First-principles data

gas-phase ion-pair formation e⁻ + dmbd → CH3C(CH2)C(CH)CH3⁺ (rearranged) + H⁻ + e⁻, parent molecule: 2,3-dimethyl-1,3-butadiene
functional: ωB97M-V//ωB97X-D3(BJ)
remark: not checked against measurements
thermochemical threshold at 0 K: 10.06 eV

reaction SiOClBr(g) + e⁻ → SiOCl⁺(g) + Br⁻(g) + e⁻
functional: ωB97M-V//ωB97X-D3(BJ)
remark: not checked against measurements
thermochemical threshold at 0 K: 9.59 eV

gas-phase dissociative electron attachment e⁻ + AcOtBu → (CH3)3COC(O)CH2⁻ + H, parent molecule: tert-butyl acetate
functional: B2GP-PLYP-D3(BJ)//ωB97X-D3(BJ)
remark: not checked against measurements
thermochemical threshold at 0 K: 2.49 eV

gas-phase electron-impact dissociative ionization e + NFCl2 → NFCl⁺ + Cl + 2e
functional: CCSD(T)//ωB97X-D3(BJ)
remark: not checked against measurements
thermochemical threshold at 0 K: 12.15 eV

gas-phase dissociative electron attachment e⁻ + Ge(CH2SiMe3)Cl3 → Ge(CH2SiMe3)Cl2⁻ + Cl
functional: PBE0-D3(BJ)//ωB97X-D3(BJ)
remark: not checked against measurements
thermochemical threshold at 0 K: 1.14 eV

reaction RuCl2(OH)(g) + e⁻ → RuCl(OH)⁺(g) + Cl⁻(g) + e⁻
functional: r2SCAN-D4//ωB97X-D3(BJ)
remark: not checked against measurements; a ground state's spin is unsure
thermochemical threshold at 0 K: 8.35 eV

gas-phase dissociative ionization e⁻ + SiMe2(iBu) → SiMe(iBu) + CH3⁺ + 2 e⁻
functional: ωB97M-V//ωB97X-D3(BJ)
remark: not checked against measurements
thermochemical threshold at 0 K: 12.30 eV

e + LaCl3(OH2) → H2O + LaCl3+ + 2e (dissociative ionization, gas phase)
functional: CCSD(T)//ωB97X-D3(BJ)
remark: not checked against measurements
thermochemical threshold at 0 K: 11.20 eV

gas-phase dissociative ionization e⁻ + MeCH=NH → CH3CHN + H⁺ + 2 e⁻, parent molecule: ethanimine
functional: ωB97M-V//ωB97X-D3(BJ)
thermochemical threshold at 0 K: 17.24 eV

gas-phase ion-pair formation e⁻ + Ta(NEt)Cl3 → Ta(NEt)Cl2⁺ + Cl⁻ + e⁻
functional: ωB97M-V//ωB97X-D3(BJ)
remark: not checked against measurements
thermochemical threshold at 0 K: 9.10 eV

electron-attachment-induced dissociation of gaseous MoI into Mo⁻ and a neutral iodine atom
functional: r2SCAN-D4//ωB97X-D3(BJ)
remark: not checked against measurements; includes a large, rough spin-orbit shift
thermochemical threshold at 0 K: 2.22 eV

gas-phase DEA reaction SiH2=NH + e⁻ → SiH2N + H⁻, parent molecule: silanimine
functional: r2SCAN-D4//ωB97X-D3(BJ)
remark: not checked against measurements
thermochemical threshold at 0 K: 3.78 eV

gas-phase dissociative ionization e⁻ + SiMe3(nPr) → SiMe2(nPr) + CH3⁺ + 2 e⁻
functional: B2GP-PLYP-D3(BJ)//ωB97X-D3(BJ)
remark: not checked against measurements
thermochemical threshold at 0 K: 13.64 eV

the gas-phase dissociative ionization e⁻ + SbOF2 → SbOF + F⁺ + 2 e⁻
functional: CCSD(T)//ωB97X-D3(BJ)
remark: not checked against measurements
thermochemical threshold at 0 K: 20.23 eV

gas-phase dissociative ionization e⁻ + TeH(OMe) → TeH⁺ + OCH3 + 2 e⁻
functional: CCSD(T)//ωB97X-D3(BJ)
remark: not checked against measurements
thermochemical threshold at 0 K: 11.07 eV

gas-phase ion-pair formation e⁻ + SiI(OMe)3 → Si(OMe)3⁺ + I⁻ + e⁻
functional: PBE0-D3(BJ)//ωB97X-D3(BJ)
remark: not checked against measurements
thermochemical threshold at 0 K: 6.77 eV

reaction BCl3(PH3)(g) + e⁻ → BCl2(PH3)⁺(g) + Cl⁻(g) + e⁻
functional: B2GP-PLYP-D3(BJ)//ωB97X-D3(BJ)
remark: not checked against measurements
thermochemical threshold at 0 K: 6.97 eV

electron-impact ion-pair formation from gas-phase PtCl2(CO)2 producing PtCl2(CO)⁻ and CO⁺
functional: B2GP-PLYP-D3(BJ)//ωB97X-D3(BJ)
remark: not checked against measurements
thermochemical threshold at 0 K: 12.72 eV

dissociative ionization channel e⁻ + SnH2F → SnH2⁺ + F + 2e⁻ (gas phase, cation as an ion–neutral complex)
functional: PBE0-D3(BJ)//ωB97X-D3(BJ)
remark: not checked against measurements
thermochemical threshold at 0 K: 11.59 eV

the gas-phase dissociative electron attachment e⁻ + TiCpF → TiCp⁻ + F
functional: PBE0-D3(BJ)//ωB97X-D3(BJ)
remark: not checked against measurements; a ground state's spin is unsure
thermochemical threshold at 0 K: 6.27 eV

electron-impact ion-pair formation from gas-phase Co(CO)2(NO) producing Co(CO)(NO)⁻ and CO⁺
functional: CCSD(T)//ωB97X-D3(BJ)
remark: not checked against measurements; some of this molecule's thresholds have a large triples correction
thermochemical threshold at 0 K: 14.08 eV

reaction SnFCl2(g) + e⁻ → SnCl2⁺(g) + F⁻(g) + e⁻
functional: CCSD(T)//ωB97X-D3(BJ)
remark: not checked against measurements
thermochemical threshold at 0 K: 9.52 eV

reaction ReO2Cl(g) + e⁻ → ReOCl⁺(g) + O⁻(g) + e⁻
functional: PBE0-D3(BJ)//ωB97X-D3(BJ)
remark: not checked against measurements
thermochemical threshold at 0 K: 14.14 eV

gas-phase electron-impact dissociative ionization e + CHBr3 → CHBr2⁺ + Br + 2e
functional: CCSD(T)//ωB97X-D3(BJ)
thermochemical threshold at 0 K: 10.60 eV

gas-phase dissociative electron attachment e⁻ + Rh(MeCp) → Rh + MeCp⁻
functional: ωB97M-V//ωB97X-D3(BJ)
remark: not checked against measurements; a ground state's spin is unsure; an atom's spin-orbit lowering may be too small
thermochemical threshold at 0 K: 1.59 eV

reaction CF2BrI(g) + e⁻ → CF2I⁺(g) + Br⁻(g) + e⁻
functional: CCSD(T)//ωB97X-D3(BJ)
remark: not checked against measurements
thermochemical threshold at 0 K: 7.48 eV

gas-phase dissociative electron attachment e⁻ + SbH2(tBu) → SbH2 + tBu⁻
functional: ωB97M-V//ωB97X-D3(BJ)
remark: not checked against measurements
thermochemical threshold at 0 K: 2.18 eV

gas-phase dissociative ionization e⁻ + Rh(MeCp)2 → Rh(MeCp) + MeCp⁺ + 2 e⁻
functional: ωB97M-V//ωB97X-D3(BJ)
remark: not checked against measurements; a ground state's spin is unsure
thermochemical threshold at 0 K: 11.72 eV

the gas-phase ion-pair formation e⁻ + MnI(CO) → MnI⁻ + CO⁺ + e⁻
functional: B2GP-PLYP-D3(BJ)//ωB97X-D3(BJ)
remark: not checked against measurements; spin-contaminated
thermochemical threshold at 0 K: 12.78 eV

gas-phase ion-pair formation e⁻ + Ni(MeCp)H → NiH⁺ + MeCp⁻ + e⁻
functional: B2GP-PLYP-D3(BJ)//ωB97X-D3(BJ)
remark: not checked against measurements
thermochemical threshold at 0 K: 9.56 eV

e + GaH(AsH3) → AsH3 + GaH+ + 2e (dissociative ionization, gas phase)
functional: PBE0-D3(BJ)//ωB97X-D3(BJ)
remark: not checked against measurements
thermochemical threshold at 0 K: 8.61 eV

the gas-phase dissociative electron attachment e⁻ + TaO(NH2)3 → Ta(NH2)3⁻ + O
functional: B2GP-PLYP-D3(BJ)//ωB97X-D3(BJ)
remark: not checked against measurements; spin-contaminated
thermochemical threshold at 0 K: 8.72 eV